Simulation summary

[GGA-PBEsol] TaW2N3 (P-62m): E_f = -0.66 eV/atom
[GGA-PBE] monoclinic GeSi2C2Sn (Cm, monoclinic): E_f = 0.33 eV/atom
[GGA-PBEsol] Hf2Ti2CN3 (R3m): E_f = -1.71 eV/atom
[GGA-PBEsol] (1 1 0) chalcopyrite NaPN2 surface, 8.8 Å film: electron affinity χ = 2.30 eV
[GGA-PBE] (11-20) rhombohedral InPbTe2 surface (R-3m, rhombohedral), 4.5 Å film: average nearest-neighbor distance = 3.015 Å, slab thickness d between the centres of the outermost atoms = 2.591 Å, shortest interatomic contact = 3.011 Å
[GGA-PBE] SrAg5 (P6/mmm): a = 5.753 Å, c lattice constant = 4.673 Å; vs measured: a = 5.67, c = 4.62 Å (hexagonal, x-ray diffraction)
[vdW-DF2] ZrVS2Se2 (Pm), sheet, 1 layer: average DOS within approximately ±0.2 eV of the Fermi level = 0.449 states/eV per atom, spin polarisation in the vicinity of the Fermi level = 81.23 %, largest atomic spin magnetic moment = 1.301 μ_B
[LAK] (0 1 0) orthorhombic TlTaS3 surface (Pnma, orthorhombic), 3.5 Å film: VBM depth below vacuum = 6.72 eV